Computed values

MgAl2 in Cmmm, neutral B in an interstitial position, 36-atom host supercell, Mg-rich regime; GGA-PBE; E_form: 0.95 eV